Crystal & Space group & Case & Theory & Mean density of states in a window of roughly ±0.2 eV centred on E_F [states/eV per atom] \\
\hline
monoclinic Ni₂PtZrSi₄ & Pm & 8 GPa & GGA-PBEsol & 0.357 \\